Calculated properties

## CuZn [Pmmn]
PBEsol+SOC results
density of states within about 0.2 eV of the Fermi energy: 0.265 states/eV per atom

## F14In2SbSc3 [Imm2, orthorhombic], at 15 GPa
r2SCAN results
atomic volume: 13 Å³/atom

## Ge8Pd3Pt3 [P2/m, monoclinic], ordered P2/m structure with 100% unlike-atom pairs
r2SCAN results
ΔEf: -0.3 eV atom⁻¹

## As2Cr3O2Pb2 [I-4m2, tetragonal], -2% (001) biaxial strain
HSE06 results
remark: doubtful
density of states within about 0.2 eV of the Fermi energy: 0.259 states/eV per atom
spin polarisation in the vicinity of the Fermi level: 40.51 %
largest on-site spin moment: 3.647 Bohr magnetons
strain energy: 5.002 meV per atom
average in-plane normal stress (+ tensile, − compressive): -2.503 GPa

## As2STe2 [P2/m, monoclinic]
r²SCAN+D3(BJ) results
average electron effective mass: 0.11 mₑ

## Ba5Mg [C2/m]
SOGGA results
atomic volume: 51 Å³/atom

## AlGaNi12Ta2 [I4/mmm, tetragonal]
PBEsol+DMFT results
max. long-lived d moment (PM state): 0.050 Bohr magnetons
max. instantaneous d moment: 1.029 Bohr magnetons
mass enhancement m*/m: 1.240

## FeGe2 [P4/mmm], spins alternating (001) planes
r2SCAN results
magnetic moment: 0.0 μB/atom

## Ba2GeO6Sn [P4/mmm, tetragonal]
MACE-MPA-0 (machine-learned potential) results
atomic volume: 14 Å³/atom

## Be2Hg3S4Se [Imm2, orthorhombic]
PBEsol results
atomic volume: 21 Å³/atom

## HfNi2Ru4Zn [Amm2, orthorhombic], -0.75% (001) biaxial strain
PBEsol results
atomic volume: 13 Å³/atom

## Hg3MgS4 [R3m, rhombohedral], lattice parameters set to MgCd3S4 values
HSE06 results
computed smallest direct gap: 0.999 eV

## CMn3N2Ti9 [P-3m1, trigonal]
HSE06 results
magnetic moment: 0.6 μB/atom

## C3H6Cl6Si3 [P-1], at 2 GPa
rVV10 results
remark: without LO-TO splitting
highest optical phonon frequency at Γ: 3048 1/cm

## MgSe3SnZn [P3m1, trigonal]
r2SCAN results
computed E_gap: 0.0 eV

## Mg5Sc3 [Cmmm]
HSE06 results
ΔEf: 0.0 eV atom⁻¹